Calculated properties

reaction MoCl<sub>5</sub>(gas) + 5/3 NH<sub>3</sub>(gas) ⟶ Mo(solid) + 5/6 N<sub>2</sub>(gas) + 5 HCl(gas) / ωB97M(2) with measured sublimation enthalpies (remark: the same calculation in ωB97M-V missed its lab check) / enthalpy of reaction at 298 K 0.19 eV
reaction Ru(CH3)Cp(CO)2(g) + 6 NH3(g) → Ru(s) + 6 HCN(g) + 2 CO(g) + 10 H2(g) / ωB97M-V with measured sublimation enthalpies (remark: this method missed its lab check) / enthalpy of reaction at 298 K 11.22 eV